Q: What does SevenNet-l3i5+D3(BJ) (machine-learned potential) give for rhombohedral Te4O9 (space group R-3)?
A: The formation energy is -1.04 eV per atom.

Task: estimate the DFT-r2SCAN result for rhombohedral KGdTe2 (space group R-3m).
Answer: formation energy -1.65 eV per atom

Task: estimate the PBEsol+D3(BJ) result for MgZnAl4O8 (space group Amm2) (remark: doubtful: it includes the strain energy of another functional's geometry).
Answer: formation energy -2.79 eV per atom

Q: What does BEEF-vdW give for orthorhombic La2AgCu (space group Pmc2_1) (remark: doubtful: it includes the strain energy of another functional's geometry)?
A: The formation energy is -0.21 eV per atom.